DFT results

DFT (LDA) gives Sn4Ge2Se3Te3 (P2/m) a Voigt–Reuss–Hill shear modulus of 37.64 GPa, a VRH-averaged elastic modulus E of 92.28 GPa, a Voigt-Reuss-Hill Poisson ratio ν_VRH of 0.226, a longitudinal wave velocity of the polycrystalline aggregate of 4.053 km/s, an isotropic aggregate VS of 2.412 km/s and a θD from the mean sound velocity of 266.6 K.
HSE06@PBE gives a freestanding sheet of ordered HfS1.5Se0.5 (+3% uniaxial strain in its plane, at right angles to a shortest lattice vector) a computed VBM–CBM gap of 1.86 eV.
DFT-PBE predicts that Mo2NbZr2C5 (I4/mmm) has a V/N of 11.6 A^3/atom.
DFT-PBEsol predicts that ReCrCa3Se7 (I4mm) has a D_calc of 5.265 g/cc, an average nearest-neighbor distance of 2.590 Å, a lattice parameter a of 4.259 Å, a unit-cell parameter c of 31.69 Å and an average distance from the Cr site to its 5 nearest neighbors of 2.414 Å.
DFT-PBEsol gives NaIn (R-3m) (remark: doubtful: it includes the strain energy of another functional's geometry) a relative energy vs. the C2/m polymorph of 33.56 meV atom⁻¹.
SevenNet-0 (machine-learned potential) predicts that BaCaSn2O6 (P4/mmm) has a C44 of 59.39 GPa, a Voigt-Reuss-Hill Poisson ratio ν_VRH of 0.275, a longitudinal wave velocity of the polycrystalline aggregate of 6.234 km/s, an isotropic aggregate VS of 3.471 km/s and a θD from the mean sound velocity of 476.9 K.
LAK gives MnSb (Cmcm) a density of states within about 0.4 eV of the Fermi energy of 0.445 states/eV per atom and a largest single-site spin moment (m_max) of 3.297 μB. As measured, MnSb (NiAs type, P63/mmc) has an ordered moment of 3.3 μB (powder, for Mn, 293 K, magnetic form factor extrapolated to zero scattering vector, neutron diffraction).
SCAN predicts that Hf3SiO8 (Immm) has a me* of 0.87 m_e.